Calculated properties

- nickel trialuminide (NiAl3) (R-3m, #166), +0.75% (0001) biaxial strain: PBEsol (0001) out-of-plane strain -0.592 %
- Al2AsSb (R3m), +2.4% biaxial strain in the (10-10) plane: PBEsol ΔE vs. the undeformed cell 10.82 meV/atom, mean in-plane stress σ∥ (positive = tensile) 2.737 GPa
- BaSrOSe (P4/mmm): PBE elastic stiffness c33 85.26 GPa, elastic stiffness c44 22.91 GPa, Poisson's ratio from the Hill-averaged bulk and shear moduli 0.235, vL (polycrystal) 4.288 km/s, isotropic aggregate VS 2.522 km/s, Debye temperature from elastic constants 275.1 K
- strontium titanate (SrTiO3) (Amm2, #38): PBE calculated VBM–CBM gap 2.01 eV; vs measured: SrTiO3 (perovskite): band gap 3.2 eV (approximate value)
- Sn2TiZrSe8, 2D sheet, in the unit cell of ZrTiSn2S8: HSE06 calculated smallest direct gap 0.870 eV
- Zn2SbBr (P3m1): LDA volume per atom 27.1 Å³ per atom
- Li3SbTe4 (Pm-3m, #221): PBEsol lattice parameter a 5.885 Å, crystallographic density Dx 5.320 g cm⁻³, mean distance to the closest neighbouring atom 2.942 Å
- W2VN3 (R32, #155), R32-ordered, unlike-pair fraction 58%: LDA DOS within ~0.4 eV of EF 0.484 states/eV per atom, relative energy taking the R32 atomic ordering with 67% unlike-species pairs as zero 9.204 meV/atom
- Fe2SbTe (P-6m2, #187), +1.6% [0001] uniaxial strain: PBEsol mean ε_trans -0.513 %
- rocksalt cobalt(II) oxide: PBEsol (remark: not the ground state) lattice parameter a 4.178 Å, crystallographic density Dx 6.824 g cm⁻³, mean distance to the closest neighbouring atom 2.089 Å; vs measured: a = 4.28 Å (rock salt), density 6.48 g/cm³ (halite type)
- CsCl-type RuZr, -1.2% (001) biaxial strain: r²SCAN DOS within ~0.2 eV of EF 0.265 states/eV per atom, average Fermi velocity 7.462 10⁵ m/s, ΔE vs. the undeformed cell 6.364 meV/atom, mean in-plane stress σ∥ (positive = tensile) -4.894 GPa
- NiCoGeSi (Pm, #6), -2.4% [100] uniaxial strain: PBE DOS within ~0.2 eV of EF 0.316 states/eV per atom, ΔE vs. the undeformed cell 2.042 meV/atom, uniaxial normal stress (compression negative) -2.329 GPa
- Sb2SeTe2, sheet: LDA average in-plane Young's modulus Y2D 62.04 N/m
- Ti2Ta2Ru5Ni (P4mm): PBEsol net magnetic moment μ 0.06 μB/atom
- Ti2ZrPb3O9 (Cm, #8), +0.5% (001) biaxial strain: PBEsol (remark: doubtful) average electron effective mass 0.86 m_0
- Al5YN6 (R32, #155), in the unit cell of ScAl5N6: PBE (remark: without LO-TO splitting) maximum zone-center phonon frequency (no LO-TO splitting) 816 cm^-1